Computed values

Measurements on unstrained Co0.25Ni0.75 (alloy, fcc, Fm-3m) find a saturation moment per atom of 0.876 μB (298 K). We ran HSE06 on rhombohedral intermetallic CoNi₃ in R3̄m, no. 166 (biaxial ε∥ = +1.6%, (0001) plane) and found that its magnetic moment per atom is 1.18 μB per atom.